Simulation summary

triclinic C2NS2Cl3 [P-1], element: Cl; r2SCAN+D4; principal EFG component Vzz at Cl: 37.76 10²¹ V/m²; Cl quadrupolar asymmetry parameter ηQ: 0.32; ³⁵Cl nuclear quadrupole coupling constant: 74.59 MHz; ν_NQR(³⁵Cl): 37.91 MHz